Simulation summary

In2B2AlP5 (No. 160) by PET-OMat-S (machine-learned potential) → energy of formation 0.00 eV per atom
CsNa3S2 (C2/m) by PBE+D4 (remark: doubtful) → hole mass (harmonic mean over directions) 3.784 m_e
Cu5Ge2 (No. 166), -2.4% (0001) biaxial strain by PBE → strain normal to the (0001) plane 1.947 %
Pt2CsSe3 (No. 166) by LAK → volume 29.8 Å³ per atom
Al2CoFeAs2 (No. 166) by PBE → energy of formation -0.28 eV per atom
Ge3Si (No. 187) by PBEsol → volume 22.2 Å³ per atom
RhSr2O4 (No. 139) by PBEsol → lattice constant a 3.870 Å, lattice constant c 12.56 Å, density 6.040 g/cm³, mean distance to the nearest neighbour 2.101 Å [experimental value: a = 3.85, c = 12.9 Å (K2MgF4 type)]
NdS (No. 225), uniaxial strain ε = -2.4% along [001] by PBE (remark: without LO-TO splitting) → top optical phonon 273 cm⁻¹